Simulation summary

GW (G0W0 from r2SCAN) predicts that Ca2CdPBi (Cmc21) (-0.75% uniaxial strain along [100]) has a calculated lowest direct bandgap of 1.030 eV.
r2SCAN gives MnFeCo2Ge2 (Pmc21) a N(E) within ~0.4 eV of E$_F$ of 0.544 states/eV per atom, a spin polarization P close to the Fermi level of -41.81 % and a maximum spin magnetic moment on a single atom of 3.401 μB.
r2SCAN gives ErIrSi3 (I4mm) (+0.8% uniaxial strain along [001]) a total magnetic moment per atom of 0.52 μB per atom.
r2SCAN gives Sn$_3$O$_4$ (No. 55) an enthalpy of formation of -1.51 eV atom⁻¹.
r2SCAN gives Ca3Ta2O3Te4 (P63) an enthalpy of formation of -1.90 eV atom⁻¹.
PBEsol predicts that VPtAl (P63/mmc) (spins alternating (0001) planes) (remark: doubtful) has a maximum spin magnetic moment on a single atom of 1.337 μB.
r2SCAN+rVV10 predicts that C$_2$N$_4$O$_4$S$_3$ (No. 15) (at p = 4.5 GPa) has a calculated lowest direct bandgap of 1.627 eV.
r2SCAN gives Mn$_2$Mg$_2$S$_3$Se (No. 8) ([001] axis strained uniaxially by +2%) a total magnetic moment per atom of 0.00 μB per atom.
HSE06 predicts that Sr$_3$BaLiB$_3$N$_6$ (No. 166) has an a-axis lattice constant of 10.47 Å, a lattice parameter c of 6.761 Å, a mass density of 4.060 g cm⁻³ and an average nearest-neighbor distance ⟨d$_{NN}$⟩ of 1.813 Å.
PBEsol gives CdZn$_2$Y$_2$ (No. 127) (cell parameters taken from Y$_2$Zn$_2$In) a K$_0$ of 67 GPa.
PBEsol gives Ta3W3Mo2 (Immm) a min. optical phonon freq. at Γ (imag. as negative) of 89.86 cm-1.
PBEsol gives ordered LaP$_{0.5}$As$_{0.5}$ (No. 123) an atomic volume of 27.6 A^3/atom.